DFT results

a BiCaPd(100) slab in Pnma was studied in r2SCAN+rVV10, where its workfunction equals 2.73 eV. Within r²SCAN, a Co₃IrSc₂(101̄1) slab in P6₃/mmc is found to have a workfunction of 3.37 eV. a C₄Nb₃Ti(201) slab in Cmmm was studied in r²SCAN, where its workfunction equals 3.62 eV. Within r²SCAN, an AuCdSb(100) slab in F4̄3m is found to have a workfunction of 4.46 eV. Within r2SCAN+rVV10, a GeSnTh(001) slab in Cmcm is found to have a workfunction of 3.87 eV. Within r²SCAN, a La₅Sb₄Te(010) slab in Immm is found to have a workfunction of 3.32 eV. Within r²SCAN, the (100) surface of ZrOs in Pm-3m is found to have a workfunction of 3.39 eV. The (113) surface of YPt5Si in P4/mmm was studied in r²SCAN, where its workfunction equals 4.91 eV.